DFT results

amorphous In-Zn oxide (In:Zn = 1:2), O atom (neighbours Zn at 1.96 Å (which has 4 O), In at 2.15 Å (5 O), In at 2.15 Å (4 O), Zn at 2.21 Å (5 O); 2.2 Å from the defect) at an O vacancy (charge +2; the missing O was bonded to 1 In and 3 Zn; nearest metals Zn at 2.0 Å, Zn at 2.1 Å, Zn at 2.5 Å, In at 2.8 Å and In at 2.9 Å), 1 eV broadening, energy scale calibrated to ZnO's measured peak; LAK with a full core hole on r2SCAN geometries (remark: such values missed their lab check; a learned potential made the glass; includes a lasting rearrangement of the glass); oxygen K-edge photoabsorption onset (defined by σ reaching 0.25 Mb): 531.34 eV; absorption-weighted mean photon energy ⟨E⟩ at the O K edge from 528 to 548 eV: 538.33 eV; O K-edge NEXAFS peak position (1st of 4): 532.8 eV; O K-edge photoabsorption peak location (no. 2 of 4): 534.8 eV; hν at O K-edge XAS peak 3 of 4: 537.0 eV; O K-edge XANES peak energy (peak 4 of 4): 545.3 eV